First-principles data

Calculations on ZnMoN2 (P63/mmc, No. 194) with HSE yield a volume of 9.8 Å³ per atom.

With r²SCAN, from the optical spectrum, we obtain for SrNiCd2 (Cmcm, No. 63) a plasma energy of the free electrons of 4.21 eV.

With PBEsol against the same mixture, we obtain for Na2Mg2Br3Cl3 (R3) (compare: mixture) an energy in PBEsol above the mixture of its competing phases of 53 meV per atom.

With a calculation of effective masses (r²SCAN on HSE06+D3's structure, without spin-orbit coupling), we obtain for scheelite-type TlReO4 a mean hole mass of 1.85 mₑ, a hole mass in the lightest direction of 1.56 mₑ, a hole mass in the heaviest direction of 2.99 mₑ, a density-of-states mass of the holes of 5.77 mₑ, a holes' distance to the next band at their edge of 0.70 eV and a holes' least distance to the next band, among the states near their edge of 0.31 eV.

Calculations on HoCuSnCl6 (R3, No. 146) with r²SCAN (remark: 4f moments left out) yield a net magnetic moment of 0.00 μB per atom.

With r²SCAN, we obtain for GaAl4N5 (P3m1) a density of 3.88 g/cm³, an energy above competing phases of 14 meV/atom and a cohesive energy of 5.54 eV/atom.

Calculations on BaAlBS4 (I222, No. 23) with r²SCAN yield a net magnetic moment of 0.00 μB per atom.

Calculations on LiGaTeCl2 (Pmn21) with r²SCAN yield an electronic permittivity by r2SCAN of 4.34.

With r²SCAN, we obtain for NaAuS2 (Amm2, No. 38) a formation energy of -0.56 eV per atom.

With HSE, we obtain for PON (P1, No. 1) a calculated band gap of 6.37 eV.

Calculations on AuSiP (P-6m2) with optB86b-vdW yield a net magnetic moment of 0.00 μB per atom.

Calculations on NaAlWO5 (Cc) with HSE yield a calculated least direct gap of 4.74 eV.

With isotropic Eliashberg theory in r²SCAN, we obtain for SrRhH3 (Pm-3m) a superconducting temperature by isotropic Eliashberg theory in r2SCAN of 0.0 K.

Calculations on HfAuAl (F-43m) with r²SCAN yield a formation energy of -0.60 eV per atom.

Calculations on Y2IrI2 (P-3m1, No. 164) with r²SCAN+rVV10 yield a density of 6.68 g/cm³, an energy above competing phases of 70 meV/atom, a cohesive energy of 5.05 eV/atom and a states at Fermi level of 0.56 per eV per atom.

With DD-RSH-CAM with spin-orbit coupling, we obtain for ZnBr3Cl (P21/m) a calculated band gap of 4.06 eV.

With r²SCAN, from the Fermi surface, we obtain for Mn4FeNi (P4/mmm, No. 123) a mean plasma frequency of 3.66 eV.

With r²SCAN, we obtain for Hg(OH)F (Pmn21, No. 31) an electronic permittivity of 4.13.

With PBEsol, Reuss's bound at 300 K, we obtain for CuHf2S4 (Fd-3m) a Reuss bulk modulus at 300 K by PBEsol of 100.4 GPa.

With r²SCAN, of the electrons alone, we obtain for NaTlAl2Te4 (I422) a birefringence of 0.105 and a refractive index of 2.873.

Calculations on MgNiGe (Pnma, No. 62) with r²SCAN yield a net magnetic moment of 0.00 μB per atom.

Measurements on MgAlB4 (phase not stated) find a superconducting temperature of 12 K. Calculations on MgAlB4 (P6/mmm) with anisotropic Eliashberg theory in r²SCAN yield a superconducting temperature by anisotropic Eliashberg theory in r2SCAN of 0.0 K.

Calculations on ThIrSb (F-43m, No. 216) with r²SCAN (remark: without LO-TO splitting) yield a highest zone-center phonon frequency of 151 cm⁻¹.

Calculations on K2TlPO4 (Imm2, No. 44) with HSE yield a formation energy of -2.01 eV per atom.